Ag2BaSe4Sn (I222, no. 23) / r2SCAN and r2SCAN+rVV10 / highest polar longitudinal frequency 249 cm-1
Ca4SSb2 (I-42d, no. 122) / r2SCAN and r2SCAN+rVV10 / highest polar longitudinal frequency 257 cm-1
wurtzite GeSi (P63mc, no. 186) / r2SCAN / highest polar longitudinal frequency 412 cm-1
Mg2FeO4 (Cmmm) / r2SCAN+U and HSE06 / highest polar longitudinal frequency 741 cm-1
SnP2O7 (P-1) / r2SCAN / highest polar longitudinal frequency 1284 cm-1
BaO6PtTe (P312, no. 149) / r2SCAN / highest polar longitudinal frequency 676 cm-1
MgZnSnSe4 (I-4) / r2SCAN and r2SCAN+rVV10 / highest polar longitudinal frequency 316 cm-1
AsCuO6Sb (C2/c, no. 15) / r2SCAN and HSE06 / highest polar longitudinal frequency 752 cm-1
F8Mn2Sn (C2/m, no. 12) / r2SCAN+U and HSE06 / highest polar longitudinal frequency 660 cm-1
Ba2CrO4 (Pnma, no. 62) / r2SCAN+U and HSE06 (remark: has imaginary modes) / highest polar longitudinal frequency 819 cm-1
AuOF (R-3) / r2SCAN / highest polar longitudinal frequency 682 cm-1
Mg5NiO6 (C2/m, no. 12) / r2SCAN+U and HSE06 / highest polar longitudinal frequency 703 cm-1
CrF4Na2 (P21/c, no. 14) / r2SCAN+U and HSE06 / highest polar longitudinal frequency 554 cm-1
beta-Ca2SiO4 (P21/c) / r2SCAN / highest polar longitudinal frequency 1059 cm-1
CdHgS2 (Pmn21, no. 31) / r2SCAN and r2SCAN+rVV10 / highest polar longitudinal frequency 297 cm-1
CoMnO3 (R-3) / PBEsol+U / highest polar longitudinal frequency 651 cm-1